Calculated properties

Crystal  Symmetry  System  Functional  Remark  Overall reaction energy per atom removed [eV]
LaCl3 (bulk)  P63/m  etch reaction LaCl3(s) + CH3OH(g) → LaCl2(OCH3)(g) + HCl(g)  ωB97M-V//r2SCAN+rVV10  only r2SCAN+rVV10 has a lab check's verdict  4.21
ZnF2(110)  -  reaction Zn* + 2 F* + 2 CH3COOH(g) → Zn vacancy + Zn(CH3COO)2(g) + 2 HF(g) at a top Zn atom (originally bonded to 5 F), in-plane supercell area: 1.65 nm2  rev-vdW-DF2//r2SCAN+rVV10  r2SCAN+rVV10 missed its lab check on which materials etch  2.71
HfF4(-111)  -  reaction Hf* + 4 F* + Hacac(g) → Hf vacancy + HfF3(acac)(g) + HF(g) at a top Hf atom (originally bonded to 6 F), 1.78 nm² cell  r2SCAN+rVV10  this method missed its lab check on which materials etch  2.66
HfF4(-111)  -  reaction Hf* + 4 F* + 2 SiH4(g) → Hf vacancy + HfH2F2(g) + 2 SiH3F(g) at a top Hf atom (originally bonded to 6 F), in-plane supercell area: 1.78 nm2  r2SCAN+rVV10  this method missed its lab check on which materials etch  5.15
a-ZrF4  -  reaction Zr* + 4 F* + 4 SiBr4(g) → Zr vacancy + ZrBr4(g) + 4 SiFBr3(g) at a top Zr atom (originally bonded to 6 F), in-plane supercell area: 1.39 nm2  rev-vdW-DF2//r2SCAN+rVV10  r2SCAN+rVV10 missed its lab check on which materials etch; one site of one small amorphous model  1.32
Y2O3(111) (bixbyite, Ia-3, fluorinated surface, 3.1 F/nm²)  -  reaction Y* + 3 F* + 2 CH3OH(g) → Y vacancy + YF(OCH3)2(g) + 2 HF(g) at a top Y atom (originally bonded to 3 O and 3 F), in-plane supercell area: 1.94 nm2  r2SCAN+rVV10  this method missed its lab check on which materials etch  9.90
bulk InF3  R-3c  etch reaction InF3(s) + 3 Htfac(g) → In(tfac)3(g) + 3 HF(g) (tfac = trifluoroacetylacetonate)  rev-vdW-DF2//r2SCAN+rVV10  only r2SCAN+rVV10 has a lab check's verdict  1.55
CaF2 (bulk)  Fm-3m  etch reaction CaF2(s) + 2 HNMe2(g) → Ca(NMe2)2(g) + 2 HF(g)  HSE06-D3(BJ)//r2SCAN+rVV10  only r2SCAN+rVV10 has a lab check's verdict  7.81
α-AlF3(01-12) at its sixfold site  -  reaction Al* + 3 F* + HNMe2(g) → Al vacancy + AlF2(NMe2)(g) + HF(g) at a top Al atom (originally bonded to 6 F), 1.92 nm² cell  r2SCAN+rVV10  this method missed its lab check on which materials etch  6.65
fluorinated α-Al2O3(0001), with 10.2 F per nm²  -  reaction Al* + 3 F* + 3 CH3SH(g) → Al vacancy + Al(SCH3)3(g) + 3 HF(g) at a top Al atom (originally bonded to 3 F and 3 O), in a rebuilt form of the surface, 1.37 nm² cell  RPBE//r2SCAN+rVV10  r2SCAN+rVV10 missed its lab check on which materials etch; the surface has many rebuilt forms, and lower ones may exist  5.00
FeF3(01-12) at its fivefold site  -  reaction Fe* + 3 F* + Hhfac(g) → Fe vacancy + FeF2(hfac)(g) + HF(g) at a top Fe atom (originally bonded to 5 F), 1.33 nm² cell  ωB97M-V//r2SCAN+rVV10  r2SCAN+rVV10 missed its lab check on which materials etch  4.05
fluorinated rutile SnO2(110), with 9.3 F per nm²  -  reaction Sn* + 4 F* + 4 HNMe2(g) → Sn vacancy + Sn(NMe2)4(g) + 4 HF(g) at a top Sn atom (originally bonded to 5 O and 1 F), 1.29 nm² cell  RPBE//r2SCAN+rVV10  r2SCAN+rVV10 missed its lab check on which materials etch; sensitive to the slab's thickness  5.62
F-terminated m-ZrO2(-111) (18.0 F nm⁻²)  -  reaction Zr* + 4 F* + 4 Htfac(g) → Zr vacancy + Zr(tfac)4(g) + 4 HF(g) (tfac = trifluoroacetylacetonate) at a top Zr atom (originally bonded to 6 F; already out on the surface, 6.4 Å from its lattice site), rebuilt surface, 1.33 nm² simulation cell  ωB97M-V//r2SCAN+rVV10  r2SCAN+rVV10 missed its lab check on which materials etch; the surface has many rebuilt forms, and lower ones may exist; the surface is metastable, as it has a lower form  1.92
MnCl2(10-14)  -  reaction Mn* + 2 Cl* + HCOOH(g) → Mn vacancy + MnCl(HCOO)(g) + HCl(g) at a top Mn atom (originally bonded to 5 Cl), 1.58 nm² cell  rev-vdW-DF2//r2SCAN+rVV10  r2SCAN+rVV10 missed its lab check on which materials etch  2.56
CoO (100) surface, no adsorbates  -  reaction Co* + 2 HCl(g) + 2 PMe3(g) → Co vacancy holding 2 H + CoCl2(PMe3)2(g) at a top Co atom (originally bonded to 5 O), in-plane supercell area: 1.42 nm2  r2SCAN+rVV10  not checked against measurements; a structure isn't fully relaxed; another spin state is close in energy  -2.94
GaF3 (bulk)  R-3c  etch reaction GaF3(s) + iPrOH(g) → GaF2(OiPr)(g) + HF(g)  RPBE//r2SCAN+rVV10  only r2SCAN+rVV10 has a lab check's verdict  1.38
bare anatase TiO2(101) surface  -  reaction Ti* + 4 CF3COOH(g) → Ti vacancy holding 4 H + Ti(CF3COO)4(g) at a top Ti atom (originally bonded to 5 O), in-plane supercell area: 1.55 nm2  rev-vdW-DF2//r2SCAN+rVV10  r2SCAN+rVV10 missed its lab check on which materials etch; the last uptake includes an O atom's return to its site  -0.50
SnF4 (bulk)  I4/mmm  etch reaction SnF4(s) + 2 PEt3(g) → SnF4(PEt3)2(g)  rev-vdW-DF2//r2SCAN+rVV10  only r2SCAN+rVV10 has a lab check's verdict  -1.22
BaF2 (bulk)  Fm-3m  etch reaction BaF2(s) + HCl(g) → BaFCl(g) + HF(g)  r2SCAN+rVV10  -  3.76